Crystal; Symmetry; System; Theory; Remark; Result
Nb3Co; #223; -; BEEF-vdW; -; "DOS near EF (about ±0.4 eV) 1.082 states/eV per atom; modulus of rigidity (Hill average) 83.32 GPa; Young's modulus E in the Hill approximation 217.9 GPa; elastic stiffness c11 366.8 GPa; elastic stiffness c12 99.53 GPa; elastic stiffness c44 60.15 GPa"
Hf12Al3Sn; #123; neutral Hf vacancy (site 1 of 5), periodic cell with 32 atoms; r2SCAN+SOC; -; DOS near EF (about ±0.4 eV) 0.810 states/eV per atom
GaAl2N2As; #156; Hg replacing Al (site 3 of 4), sublattice concentration 1/16; optB86b-vdW; -; DOS near EF (about ±0.4 eV) 0.084 states/eV per atom
Fe8Pt7Sb; #139; pair in the middle configuration; r2SCAN meta-GGA; -; "DOS near EF (about ±0.4 eV) 0.525 states/eV per atom; degree of spin polarisation around EF -51.35 %; M_tot per cell 53.55 μ_B; largest on-site spin moment 3.231 μ_B; pair association energy (negative favors association) -0.085 eV"
Ta3Mo3S5NSe6; -; nanosheet, distant dopant pair; optB86b-vdW; -; DOS near EF (about ±0.4 eV) 0.518 states/eV per atom
A15 Ta3Au; #223; Zr replacing Au, sublattice concentration 1/8; HSE06 hybrid DFT; -; DOS near EF (about ±0.4 eV) 0.798 states/eV per atom
Sn4GeSi7; #1; -; HSEsol; doubtful: the average over energy may be far from the value at the Fermi level itself, and can even change the other way; DOS near EF (about ±0.4 eV) 0.033 states/eV per atom
La2Pd5Ge2; #123; neutral Ge on the Pd site (14-fold site), periodic cell with 36 atoms; DFT (PBEsol); -; DOS near EF (about ±0.4 eV) 0.432 states/eV per atom